Calculated properties

Calculations on the gas-phase reaction AlH2(CH3O) → AlH3 + HCHO with CCSD(T)//PBE0-D3(BJ) (remark: the same calculation in ωB97M-V missed its lab check on main-group barriers; the saddle lies below the separated products) yield a ΔH‡(298 K), single step of 186.3 kJ/mol.
With r2SCAN+rVV10, we obtain for a freestanding ZrO2 membrane with (110) faces and 8 cation layers, derived from the polar oIII polymorph (Pca2_1) (polar direction c, strained -3% along both in-plane directions, no surface passivation) (remark: not checked against measurements; it may have no barrier to the lower form; only metastable) an interlayer spacing between cation layers 7 and 8 (numbered from the surface with the higher vacuum level) of 1.443 Å.
With r2SCAN + T-matrix and Boltzmann transport, we obtain for Li_{In} in cubic indium oxide (In position of site symmetry C2, defect charge -2, defect density 1E20/cm³, electron-phonon scattering not included) (remark: this method missed its lab check on dopants that give free carriers; the defect's scattering is probably a little low; the change in the bonds probably reaches beyond the atoms calculated; rough, as an atom is too loosely held to be harmonic) a lattice thermal conductivity at 300 K with defect scattering from force-constant changes only of 8.58 W m⁻¹ K⁻¹.
With r2SCAN+rVV10, we obtain for Ag_3/1T-HfS2 (monolayer) (before reaction with the surface) (remark: this method missed its lab check) an energy of the heaped or upright form less the flat-lying form of -0.34 eV.
Calculations on an N atom (in N2; bonded to N, and to Ni of the surface) of reacted N2O (split into N2 (on Ni) and O (on Si)) on pristine NiSi(010) in the Pnma setting with b as the smallest lattice parameter (at a coverage of 0.89/nm²) with r2SCAN on r2SCAN+rVV10 geometries (remark: the thin slab distorts; the surface is metastable, as it has a lower form; other products may be lower) yield a net Bader charge of the nitrogen atom in the ground state of -0.41 e, a Bader charge on N in the core-hole state, including the charge of the hole of -0.81 e and a core-hole-induced increase in the adsorbate's Bader electron count (overestimates CT) of 0.94.
Calculations on an In atom (bonded to 5 O and 1 H; to 6 O without the defect; 1.80 Å from the defect) at an O vacancy holding two H (charge 0; as two H on metals; the missing O was bonded to 2 In, 1 Ga and 1 Zn; nearest metals In at 1.8 Å, Ga at 2.1 Å, Zn at 2.4 Å, In at 2.4 Å and In at 3.4 Å) in non-crystalline In–Ga–Zn oxide with [In]:[Ga]:[Zn] = 2:3:1 with LAK on r2SCAN geometries (remark: such values missed their lab check, which had only other elements; a learned potential made the glass) yield an indium-115 quadrupolar coupling C_Q of 195 MHz.
With PBE0-D3(BJ)/SMD//B3LYP-D4, we obtain for Ge–Si bond oxidation by aqueous H2O2/NH3 in the Ge(SiH3)(OH)2-SiH3 cluster model of SiGe (3 extra explicit H2O, preassociated etchant at 1 mol/L, multistep oxidation) (remark: this method missed its lab check; ωB97M-V's barriers for Ge and SiGe are far above those from measured etch rates) an activation free energy at 25 °C (largest rise from the reactants or any earlier minimum) of 70.8 kJ/mol and a log₁₀(k_TST/s⁻¹) per bond (25 °C, [preassociated etchant] = 1 M) of 0.4.
With ωB97M-V//ωB97X-D3(BJ), we obtain for the gas-phase dissociation GaMe2I⁺ → GaMe2 + I⁺ (remark: not checked against measurements) a reaction energy for dissociation at 0 K of 4.99 eV.
Calculations on the homogeneous gas reaction in which Al(CH3)2Cl and SiH2Cl2 swap ligands to yield AlH(CH3)Cl and SiHCl2CH3 with ωB97X-D3(BJ) yield a length of the reacting Al–C bond in the first reactant of 1.94 Å, a Mayer bond index for the Al-C bond that reacts in the first reactant of 1.10, a Hirshfeld charge of Al in the first reactant of 0.58 e, a d(Si–H) of the reacting bond in the second reactant of 1.47 Å, a BO_Mayer(Si–H) of the reacting bond in reactant 2 of 0.94 and a q(Si) (Hirshfeld, second reactant) of 0.35 e.
Calculations on a surface N atom (bonded to H and 3 Ga; level with the adsorbate-free surface's top heavy atom) beside reacted EtSH (split into C2H5S (on Ga) and H (on N)) on pristine GaN(10-10) (at a coverage of 1.01/nm²) with r2SCAN on r2SCAN+rVV10 geometries (remark: other products may be lower) yield a net Bader charge of the nitrogen atom in the ground state of -1.51 e and a Bader charge on N in the core-hole state, including the charge of the hole of -1.33 e.
Calculations on a single Pt atom on unsupported pristine single-layer graphene at 4% equibiaxial tensile strain with rev-vdW-DF2 on r2SCAN+rVV10 geometries (remark: not checked against measurements) yield a permeation barrier across the sheet, referenced to the landing site of 6.81 eV.
Calculations on Pd_{Si} in silicon-I (charge -1, spin 1/2, about C1 symmetry, nucleus: Si with 4 Si at 2.35 to 2.36 Å, 5.97 Å from the atom with the most spin) with r2SCAN on HSE06 geometries (remark: not the lowest state that a search found; the ground state is unsure) yield a local spin population from Voronoi analysis of 0.035 electrons.